Simulation summary

At the DFT (PBEsol) level, the (001) facet of Zr3P [Pnma, No. 62] shows a surface energy of 2.0 J/m2.
At the r2SCAN meta-GGA level, the (001) surface of TlCuTiTe3 [P21/m] shows a surface energy of 0.2 J/m2.
According to r2SCAN meta-GGA, the (10-2) facet of In4GaN5 [P2_1, No. 4] has a surface energy of 1.7 J/m2.
At the r2SCAN meta-GGA level, the (105) facet of T2-Ta5SiB2 shows a surface energy of 3.3 J/m2.
According to r2SCAN meta-GGA, the (041) facet of ThNi2RuBe2 [Cmmm, No. 65] (non-spin-polarized) has a surface energy of 2.2 J/m2.
According to r2SCAN meta-GGA, the (121) facet of ErIrB4 [Pbam, No. 55] has a surface energy of 2.3 J/m2.
According to r2SCAN meta-GGA, the (110) surface of Li3Zn2Be8B3O16 [Pc] has a surface energy of 1.1 J/m2.
According to r2SCAN meta-GGA, the (210) facet of CdIn2GeN4 [Pmn2_1, No. 31] has a surface energy of 1.5 J/m2.
According to r2SCAN meta-GGA, the (010) facet of Pd4InSn [Pmc2_1, No. 26] has a surface energy of 1.4 J/m2.
According to r2SCAN meta-GGA, the (321) surface of Ti3P [I-4] has a surface energy of 2.2 J/m2.
According to r2SCAN meta-GGA, the (20-21) facet of Ta2CoB3 [P6/mmm, No. 191] (non-spin-polarized) has a surface energy of 2.7 J/m2.
At the DFT-LDA level, the (100) facet of ZrNi3Be2 [Cmmm, No. 65] (non-spin-polarized) shows a surface energy of 2.6 J/m2.
At the r2SCAN meta-GGA level, the (110) facet of Hf7ZrO16 [P-42m, No. 111] shows a surface energy of 1.1 J/m2.
According to r2SCAN meta-GGA, the (10-11) facet of Pa2HfSiN2 [P6_3/mmc, No. 194] has a surface energy of 1.6 J/m2.
According to r2SCAN meta-GGA, the (210) surface of Mn2Ga5 [P4/mbm] has a surface energy of 1.0 J/m2.
At the r2SCAN meta-GGA level, the (110) facet of Hf10NiSnSb4 [I422, No. 97] (non-spin-polarized) shows a surface energy of 1.5 J/m2.